HfSn2S4Se2, sheet, -2.4% biaxial strain in its plane by DFT-PBEsol (remark: doubtful) → electron affinity (EA) 5.7 eV